Simulation summary

We ran r2SCAN+rVV10 on ZrHTeCl [R3m] and found that its electron density of states mass is 3.4 m_e, its effective density of conduction states at 300 K is 1.6e+20 per cm³, its distance to the next conduction band is 0.37 eV, its hole mass is 0.89 m_e, its hole density of states mass is 3.2 m_e and its effective density of valence states at 300 K is 1.4e+20 per cm³. We ran DFT-HSE06 on CsTl$_2$MnCl$_5$ [I4/mcm] and found that its sizes of the largest moments within atomic spheres (Mn) is 4.32 μB. When CrIr$_3$ [Pmmn] is calculated with DFT-r2SCAN, the bulk modulus is 297 GPa. When Sc$_4$As$_2$TeSe [P2/m] is calculated with DFT-r2SCAN, the interband ε2 (0.5 eV) is 6.5, the interband ε2 (0.75 eV) is 2.5, the interband ε2 (1 eV) is 6.8, the interband ε2 (1.25 eV) is 5.8, the interband ε2 (1.5 eV) is 5.5 and the interband ε2 (2 eV) is 6.5. We ran DFT-r2SCAN on Au$_8$In$_2$Al [Immm] and found that its states at Fermi level with spin-orbit coupling is 0.27 per eV per atom. We ran DFT-r2SCAN on V$_4$Pt$_2$CN [P$\bar{3}$m1] and found that its mean Bader basin volume (V) is 8.6 Å³, its mean Bader basin volume (Pt) is 19.6 Å³, its mean Bader basin volume (C) is 10.2 Å³ and its mean Bader basin volume (N) is 9.4 Å³. When ZrTaC$_2$ [P4/mmm] is calculated with DFT-r2SCAN, the states at the Fermi level per eV per atom of its element (Zr 4d) is 0.29, the states at the Fermi level per eV per atom of its element (Ta 5d) is 0.43 and the states at the Fermi level per eV per atom of its element (C 2p) is 0.16. When RbCaIrH$_6$ [F$\bar{4}$3m] is calculated with DFT-r2SCAN, the cohesive energy with spin-orbit coupling is 3.12 eV/atom. When MnCu$_6$Ga [P$\bar{6}$m2] is calculated with DFT-r2SCAN, the mean Bader basin volume (Mn) is 11.2 Å³, the mean Bader basin volume (Cu) is 12.3 Å³ and the mean Bader basin volume (Ga) is 12.8 Å³. We ran DFT-r2SCAN on the 193Ir Mössbauer parameters of V$_2$IrPt$_5$ [Amm2] and found that its isomer shift against Ir metal (Ir) is 0.13 mm/s. When KSmP$_2$S$_6$ [P2$_1$] is calculated with DFT-r2SCAN, the electrons per atom (filled shells, K 3p) is 6.0, the band centre from the valence band top (filled shells, K 3p) is -12.42 eV, the electrons per atom (filled shells, Sm 5d) is 1.7, the electrons per atom (filled shells, P 3p) is 2.9, the electrons per atom (filled shells, S 3p) is 4.6 and the band centre from the valence band top (filled shells, S 3p) is -1.99 eV. We ran DFT-r2SCAN on Rh$_4$Zn$_3$In [R$\bar{3}$m] and found that its electrons per atom (filled shells, In 5p) is 2.3 and its band centre from the Fermi level (filled shells, In 5p) is -3.69 eV. When RaBe$_2$As$_2$ [I4/mmm] is calculated with DFT-HSE06, the calculated band gap is 0.86 eV. We ran r2SCAN+rVV10 shifted to the HSE06 gap on C$_{16}$H$_8$Br$_2$N$_2$ [Cc] and found that its refractive index at long wavelengths is 2.01, its electronic permittivity is 4.03, its refractive index at 589 nm is 2.20, its birefringence at long wavelengths is 0.743, its birefringence at 589 nm is 1.044 and its Abbe number is 4.5. We ran DFT-r2SCAN on Ca$_2$Au$_4$ZnSn$_3$ [P$\bar{4}$m2] and found that its wavelength (dip in reflectance) is 670 nm and its reflectance (dip in reflectance) is 54 %. When C$_4$H$_7$AsO$_2$S$_2$ [Fdd2] is calculated with r2SCAN + SOC, the valence spin splitting is 0.00 meV and the conduction spin splitting is 1 meV. When Mg2Ru2Sn [P4/mbm] is calculated with DFT-r2SCAN, the reflectance (450 nm) is 47 %, the reflectance (550 nm) is 47 %, the reflectance (633 nm) is 50 % and the reflectance (650 nm) is 51 %. When Au$_4$In$_2$AlSn$_3$ [P3m1] is calculated with DFT-r2SCAN, the shear modulus is 19.3 GPa, the Young's modulus is 53.5 GPa, the Poisson ratio is 0.39, the density is 10.2 g/cm³, the hydrostatic bulk modulus is 79.7 GPa and the universal anisotropy index is 0.58. We ran r2SCAN+rVV10 shifted to the HSE06 gap on CsBiHgBr$_6$ [P312] and found that its refractive index at long wavelengths is 1.95, its electronic permittivity is 3.79, its refractive index at 589 nm is 2.03, its birefringence at long wavelengths is 0.019, its birefringence at 589 nm is 0.027 and its Abbe number is 16. When CsCr(NH$_3$)$_6$(ClO$_4$)$_2$Cl$_2$ [R$\bar{3}$] is calculated with r2SCAN+U+rVV10, the electrons per atom (filled shells, N 2p) is 4.3, the band centre from the valence band top (filled shells, N 2p) is -4.64 eV, the electrons per atom (filled shells, H 1s) is 0.4, the band centre from the valence band top (filled shells, H 1s) is -5.82 eV, the electrons per atom (filled shells, Cl 3p) is 3.5 and the band centre from the valence band top (filled shells, Cl 3p) is -1.26 eV. We ran r2SCAN+rVV10 on C$_{10}$H$_9$ClCuN$_2$O$_5$ [C2/m] and found that its magnetisation is 0.042 T. When Bi$_2$SnS$_4$ [R$\bar{3}$m] is calculated with r2SCAN+rVV10, the mean Bader basin volume (Bi) is 22.6 Å³, the mean Bader basin volume (Sn) is 21.6 Å³ and the mean Bader basin volume (S) is 28.1 Å³. We ran DFT-r2SCAN on Ca$_4$MgAu [F$\bar{4}$3m] and found that its calculated band gap with spin-orbit coupling is 0.00 eV. We ran DFT-r2SCAN on zirconium silicon selenide [P4/nmm] (remark: metallic, and in good metals electrons carry most of the heat) and found that its electronic thermal conductivity by Wiedemann Franz at 300 K is 34 W/(m K), its bulk over shear modulus is 1.30, its longitudinal sound speed is 5.06 km/s, its transverse sound speed is 3.12 km/s, its mean sound speed is 3.44 km/s, its Debye temperature is 385 K and its minimum lattice thermal conductivity is 0.89 W/(m K).